Computed values

amorphous HfO2 sandwiched between TiN(111) electrodes, with extra oxygen at an areal density of 5.2 atoms/nm², interface 2 by LAK (remark: one small model of the interface; the same calculation in HSE06 failed its lab check) => ΦBn = EC(oxide) − EF(metal) 0.64 eV
a stack of amorphous ZrO2 between TiN(001) electrodes, interface 2 by DFT-r2SCAN (remark: one small model of the interface; the same calculation in HSE06 failed its lab check) => ΦBn = EC(oxide) − EF(metal) 0.61 eV
stack of monoclinic HfO2(010) between Mo(110) electrodes, interface 2 by DFT-HSE06 (remark: one small model of the interface; this method failed its lab check) => ΦBn = EC(oxide) − EF(metal) 1.50 eV